First-principles data

- low-cristobalite SiO$_{2}$ (101) facet terminated by single silanols at 4.9/nm², O atom (in C7H9O3Ru; bonded to 2 O) of the adsorbed product of the step O-Ru(EtCp)* + O3 → O-Ru(EtCpO3)* (earlier: Ru(EtCp)(dmpd) binds at O-H and loses dmpd as Hdmpd; dmpd = 2,4-dimethylpentadienyl), θ = 0.61 nm⁻²: r²SCAN+rVV10 (remark: the product may have lower forms) lower end of the O–O bond-length range 1.44 Å, O-O bond length (max) 1.45 Å, perpendicular height above the outermost heavy atom of the adsorbate-free substrate 3.1 Å